First-principles data

r2SCAN predicts that CsGaSe2 (C2/c) (at 1.5 GPa) has a calculated direct gap Eg,dir of 3.126 eV.